[ωB97X-D3(BJ)] protonolysis reaction GaF3(g) + CH3OH(g) → Ga(CH3O)F2(g) + HF(g): change in entropy from reactants to products at 298 K and 1 bar = 2.7 J/(mol K), change in zero-point energy on reaction = -5.9 kJ/mol
[DFT (PBEsol)] SiO2(101) (α-cristobalite, 4.9 single silanols/nm²), band of the antisymmetric C-H stretch of CH3 bonded to C (2 modes per cell) at the reacting site after the step O-H* + Si(nPr)Cl3 → O-Si(nPr)Cl2* + HCl, simulation cell of 1.6 nm² (remark: not checked against measurements; the product may have lower forms; rough, from few k-points): IR intensity per cell summed over both in-plane directions = 26 km/mol
[harmonic transition-state theory on r²SCAN+rVV10//rev-vdW-DF2] reaction CH* → C* + H* on Mo/Si-terminated tetragonal MoSi2(110) (remark: the same calculation in rev-vdW-DF2 missed its lab check on barriers): log10 of the forward rate constant in s⁻¹ at 200 °C = -4.5, log10 of the forward rate constant in s⁻¹ at 300 °C = -1.3, log10 of the forward rate constant in s⁻¹ at 400 °C = 0.9, common logarithm of the rate constant of the back reaction in s⁻¹ per site, at 300 °C and unit coverages = 5.5
[transition-state theory on r²SCAN+rVV10] single Cu adatom on Ta(110) with 0.25 ML Mg substituted into the top layer (remark: not checked against measurements; the added element's arrangement is assumed): per-path rate constant for hopping in the lowest-barrier direction at 25 °C = 0.19 s⁻¹, per-path rate constant for hopping in the lowest-barrier direction at 100 °C = 84 s⁻¹, per-path rate constant for hopping in the lowest-barrier direction at 250 °C = 87000 s⁻¹, per-path rate constant for hopping in the lowest-barrier direction at 400 °C = 4e+06 s⁻¹
[DFT (PBEsol)] Sn at the (11-21)[1-100] symmetric tilt grain boundary in hcp Ru, 1.19 solute atoms per nm² (remark: the same calculation in r2SCAN missed its lab check): segregation energy at the most favorable segregation site, referenced to the lowest-energy bulk Ru site (negative means segregation is favorable) = -0.55 eV
[r2SCAN meta-GGA] monoclinic HfO2, O-site S, O site type: 3 × Hf at mean 2.08 Å, spin polarization 1 μB at q = +3 and 0 μB at q = +2 (remark: it has rearranged away from the named sites; one charge is never the lowest (negative U); such energies were too low in their lab check): Eem for electron capture at q = +3 (vertical, if radiative) = 3.13 eV
[rev-vdW-DF2] reaction between surface-bound Ta(NH)F5 and one hydrogen adatom to give Ta(NH)F4 and HF, both adsorbed, on the N-terminated (10-11) face of epsilon-phase TaN (remark: this method missed its lab check; freeing the products takes more than this barrier; the barrier may be far too high, as the path may not begin at the reactant's lowest pose; only an estimate, as no saddle converged; a reactant or product has no intact minimum): energy barrier measured from the isolated adsorbed reactants = 1.35 eV
[HSE06 hybrid DFT] 3C-CSi [F-43m], interstitial Ru diffusion, path: the lowest for long-range travel, charge +2 (remark: a rival form or path lies close; not checked against measurements): volume of migration, defined as +∂Em/∂p = 2.9 Å^3, minimum ∂Em/∂ε_biax over orientations, (001) plane, tensile strain positive = -129 meV/%, rate of change of the diffusion barrier with equibiaxial tensile strain in the (001) plane, highest value over orientations = -18 meV/%, (∂Em/∂ε)_min over orientations, uniaxial stress along [110], tension positive = -94 meV/%, highest change in migration barrier per unit tensile strain over all orientations, uniaxial stress along [110] = 34 meV/%
[LC-ωPBE-D3(BJ)/SMD//B3LYP-D4 with no outer waters] aqueous conversion of [Ga(NO3)(OH)(H2O)4]⁺ (octahedral, singlet, ligand bound by 1 O) to [Ga(NO3)(OH)(H2O)3]⁺ (octahedral, singlet, ligand bound by 2 O), balanced by liquid water; ligand, in any protonation state: nitrate (remark: not checked against measurements): standard ΔG at 25 °C = -1.5 kJ/mol
[rev-vdW-DF2//r²SCAN+rVV10] a-Ta2O5 with an OH site density of 4.7 sites/nm², tricarbonyl(trimethylenemethane)ruthenium adsorbed on a full inhibitor layer of acetic acid (bound by AcOH + OH* → C2H3O2* + H2O; 3.9 per nm²), less one molecule per cell,, supercell area of 1.27 nm² (remark: not checked against measurements; one patch of a glass that a learned potential made; the slab has a lower form): ΔE_ads for the molecularly adsorbed state (negative = stable) = -1.00 eV
[HSE06 ΔSCF on r²SCAN geometries] diamond cubic Si [Fd-3m], complex formed by an Au substitutional and the Si self-interstitial, charge -1, atom: Au with 5 Si at 2.29 to 2.58 Å, part of the defect (remark: such values missed their lab check, which had only other elements; the reference defect: the ground state's spin is unsure; one k-point can split like atoms by about 0.3 eV; the frozen core may make Au's shifts too large): Au 4f BE shift referenced to the gold-on-silicon defect with charge -1 = -0.25 eV
[r2SCAN meta-GGA] amorphous multicomponent oxide with In, Ga and Zn cations in a mole ratio of 1:2:1, O atom (bonded to 3 Ga; to 3 Ga and 1 Zn without the defect; 3.93 Å from the defect) at an O vacancy holding one H (charge -1; as H on metal; the missing O was bonded to 3 Ga; nearest metals Ga at 1.4 Å, Zn at 2.0 Å, Ga at 2.3 Å, Zn at 3.0 Å and Ga at 3.2 Å) (remark: such values missed their lab check; a learned potential made the glass; metals trap two of the electrons, and in HSE06 such forms are almost never as stable as charge +1): ¹⁷O C_Q = 3.95 MHz, quadrupolar asymmetry parameter ηQ = 0.83